Computed values

| Compound | Space group | Case | Method | Bond length d of the most stretched Si–Si pair at a shear strain of 17.5% [angstrom] | Bond length d of the most stretched Si–Si pair at a shear strain of 21% [angstrom] | Bond length d of the most stretched Si–Si pair at a shear strain of 24.5% [angstrom] | Bond length d of the most stretched Si–Si pair at a shear strain of 28% [angstrom] | Bond length d of the most stretched Si–Si pair at a shear strain of 31.5% [angstrom] | Bond length d of the most stretched Si–Si pair at a shear strain of 35% [angstrom] |
|---|---|---|---|---|---|---|---|---|---|
| Si | Fd-3m | under a constant hydrostatic pressure of 8 GPa, in shear on (111) along [11-2], other stresses relaxed, stress and strain counted from the hydrostatic state | r²SCAN | 2.326 | 2.329 | 2.333 | 2.337 | 2.341 | 2.346 |